Computed values

Q: What does HSE06 on r2SCAN geometries give for an O atom (bonded to 2 In and 1 Ga; to 3 In and 1 Ga without the defect; 1.65 Å from the defect) at interstitial H (charge -1; as a hydroxyl; nearest metals Ga at 2.4 Å, Zn at 2.4 Å, In at 2.5 Å, In at 2.8 Å and Ga at 3.3 Å) in a-InGaZnO4 model prepared by cooling at 3 K/ps (remark: such values missed their lab check; a learned potential made the glass; it may ionize in a larger cell; metals trap two of the electrons, and in HSE06 such forms are almost never as stable as charge +1; includes a lasting rearrangement of the glass)?
A: The ¹⁷O quadrupole coupling C_Q (eQV_zz/h) is 4.83 MHz.

Q: What does rev-vdW-DF2 give for the transition state for diffusion of B into the Ni-terminated δ-Ni2Si(100) surface (axes b < a < c, 1.9 B atoms/nm², between its most stable site on the surface and that up to 2.15 Å deep)?
A: The maximum host-atom displacement is 1.34 Å and the host-lattice distortion energy E_dist is 1.28 eV.